First-principles data

Task: estimate the r2SCAN molecular dynamics result for one impact of a neutral 25 eV Ne atom on Si(100)-(2×1) surface with all dimers doubly occupied by Br (one per dimer atom) (θ<sub>i</sub> = 0°, b = 0.93 Å from Br at +2.1 Å and 0.70 Å from Si at 0 Å relative to the top, T<sub>slab</sub> = 0 K) (remark: one trajectory, not a mean).
Answer: maximum depth d<sub>max</sub> of Ne below the topmost host atom (negative above it) -0.78 Å, smallest projectile–Br internuclear distance during the collision 1.46 Å, smallest projectile–Si internuclear distance during the collision 1.87 Å, maximum Si recoil energy in the slab 0.51 eV and maximum Br recoil energy in the slab 7.82 eV